{"compound": "TiGa₂Al₃", "space_group": "P4̄m2, no. 115", "method": "GGA-PBEsol", "density of states within about 0.2 eV of the Fermi energy [states/eV per atom]": 0.408}